DFT results

Calculations on w-AlN with DFT (LDA) yield a computed minimum direct band gap of 4.067 eV. When it is measured, the band gap is 6.23 eV (wurtzite).